First-principles data

crystal & space group & system & measured & functional & remark & electron affinity [eV] \\
\hline
Sn2F3I & Cmcm & (110) surface, d_slab = 4.1 Å & - & PBEsol & - & 2.92 \\
SnSi5 & Imm2 & (010) surface, film thickness: 5.9 Å, termination: H & - & PBEsol & - & 3.29 \\
indium monoantimonide-I & - & (110) surface, d_slab = 13.8 Å & electron affinity 4.59 eV (single crystal, (110) face, photoelectric threshold minus gap) & LAK & - & 3.82 \\
Mg4TeSe3 & R3m & (11-20) surface, 8.7 Å film & - & HSE06 & - & 3.24 \\
KLaPdO3 & C2/m & (100) surface, d_slab = 6.5 Å & - & PBE0@PBE & - & 1.77 \\
ordered Mg0.75Zn0.25O & R-3m & (11-20) surface, d_slab = 4.5 Å & - & r2SCAN+D4 & - & 3.38 \\
LaNbO4 & I41/a & (001) surface, 11.5 Å film & - & PBEsol & - & 3.02 \\
SnBeS2 & Cm & two-dimensional crystal, 3-layer & - & r2SCAN+D3(BJ) & doubtful & 4.57 \\
Sc4AlInN6 & Cmmm & (010) surface, d_slab = 20.2 Å & - & RPBE & - & 3.18 \\
Sc2InGaO6 & P-3m1 & (10-10) surface, d_slab = 5.8 Å & - & PBEsol & - & 4.55 \\
ZrSSe & P3m1 & two-dimensional crystal, 1L & - & LDA & doubtful & 5.48 \\
anatase-type ZrO2 & I41/amd & (110) surface, 4.2 Å film & ZrO2 (phase not stated): electron affinity 2.4 eV & LDA & - & 2.88 \\
VS & Pnma & (100) surface, 5.8 Å film & - & PBE & - & 4.92 \\
GaAl4P3Sb2 & R3m & (11-20) surface, d_slab = 8.1 Å & - & PBEsol & - & 4.32 \\
thortveitite-type cadmium diarsenate & - & (110) surface, d_slab = 10.9 Å & - & PBEsol & - & 5.36 \\
In2Al2S5O & C2 & (100) surface, d_slab = 18.1 Å & - & PBEsol & - & 4.81 \\
sodium tetrathioarsenate & P-42_1c & (001) surface, d_slab = 10.8 Å & - & PBE & - & 4.16 \\
ordered ZnS0.5Te0.5 & P3m1 & (11-20) surface, d_slab = 8.1 Å & - & revPBE & - & 3.33 \\
Pb3Sn2Se2Te3 & Imm2 & (010) surface, 9.4 Å film & - & HSE06 & - & 3.60 \\
theta-aluminum(III) oxide & - & (110) surface, d_slab = 8.5 Å & Al2O3 (amorphous): electron affinity 3 eV & PBEsol & - & 3.18 \\
ordered Ge0.5Si0.5O2 & P-42_1m & (001) surface, d_slab = 16.7 Å & - & PBEsol & - & 5.44 \\
4H-stannic sulfide & P6_3mc & two-dimensional crystal, 1L & SnS2 (P-3m1): electron affinity 4.2 eV & PBE+D3(BJ) & - & 5.19 \\
ordered Zr0.5Ti0.5O2 & P2_1 & (001) surface, d_slab = 5.1 Å & - & RPBE & - & 1.46 \\
ordered MoTe1.5S0.5 & Cm & two-dimensional crystal, 1L & - & LDA & doubtful & 3.83 \\